| Compound | Space group | Functional | Net magnetic moment [μB/atom] |
|---|---|---|---|
| Gd2O2Se | P-3m1 | r2SCAN | 0.0 |